According to DFT-r2SCAN, a (20-1)-oriented surface of Fe2Pd2PtAl in P2/m, No. 10 has a work function φ of 4.79 eV.